Si, defect pair of Zn at a substitutional site and Zn at a substitutional site (ZnSi–ZnSi), charge 0, spin 1, about D3d symmetry, nucleus: Si with 4 Si at 2.34 to 2.36 Å, 2.34 Å from the atom with the most spin, mean of 12 alike | PBEsol on HSE06 geometries (remark: the ground state is unsure; probably depends on the cell's size; the isotropic part lacks core polarization) | isotropic ²⁹Si hyperfine coupling a: 0.45 MHz | axial ²⁹Si hyperfine coupling b (A∥ = a + 2b): -0.93 MHz